Computed values

With r2SCAN meta-GGA, we obtain for a sheet of Mo1 S1 Se1 Te2 W1 an enthalpy of mixing from the two-dimensional end members WMoS2Te2 and WMoSe2Te2 of the same structure type of -2.769 meV per atom.